formula	space group	case	method	remark	result	experiment
Y$_2$Ga$_2$AlN$_5$	R-3m	on the lattice of Y2Sc2AlN5	r²SCAN	-	lowest ω$_{opt}$(Γ) (< 0 if imaginary) -231.2 cm-1	-
Fe2Co3Ge	P-3m1	-	HSE	-	compression modulus 190 GPa	-
La$_2$P	I4$_1$/amd	-	GGA-PBEsol	-	ab-plane ρ × λ 14.32 10⁻¹⁶ Ω m²; product of resistivity and electron mean free path along the c direction 18.96 10⁻¹⁶ Ω m²; VRH Poisson's ratio 0.269; polycrystalline longitudinal elastic wave velocity v$_l$ 3.765 km/s; transverse acoustic velocity v$_T$ in polycrystalline form 2.118 km/s; Debye temperature Θ$_D$ from the average sound velocity 220.3 K	-
wurtzite CdSe	P63mc	+0.8% biaxial strain in the (11-20) plane	HSE	-	calculated direct band gap 1.493 eV	unstrained CdSe (P63mc): band gap 1.8 eV (295 K)
In3Al4As7	R3m	-	PET-OMAD-S (machine-learned potential)	-	G$_H$ 29.11 GPa; Hill Young's modulus E$_H$ 75.27 GPa; elastic tensor component C$_{11}$ 105.1 GPa; elastic tensor component C$_{12}$ 41.25 GPa; elastic tensor component C$_{13}$ 33.67 GPa; elastic tensor component C$_{33}$ 117.4 GPa	-
ordered In$_{0.2}$Al$_{0.8}$Sb$_{0.2}$As$_{0.8}$	Imm2	+0.5% biaxial strain in the (001) plane	sX-LDA	-	calculated energy band gap 1.24 eV	-
Mg$_2$Pd	P-3m1	-	AM05	-	atomic volume 17.2 Å³ per atom	-
Au$_3$Cu	Cmmm	-	MS-PBEl	-	average DOS within approximately ±0.2 eV of the Fermi level 0.300 states/eV per atom; Fermi-surface average of v$_F$ 10.62 10⁵ m/s	-
Sb$_4$S$_5$	P2$_1$	-	PET-OMAD-S+D3(BJ) (machine-learned potential)	-	atomic volume 24.2 Å³ per atom	-
nickel metasilicate (NiSiO$_3$)	R-3	-2.25% uniaxial strain along [0001]	HSE	-	a-axis length 4.723 Å; unit cell dimension c 13.32 Å; theoretical density 5.218 g/cm3; average nearest-neighbor distance 1.803 Å; minimum first-shell distance around Si 1.757 Å; longest center-to-vertex distance in the Si coordination polyhedron 1.816 Å	-
BaLa2SnO6	R3	-3% uniaxial strain along [0001]	RS-DDH	-	calculated energy band gap 5.48 eV	-
MnAl$_2$	P4/mmm	-	rev-vdW-DF2	doubtful: the cell isn't fully relaxed	atomic volume 15.5 Å³ per atom	-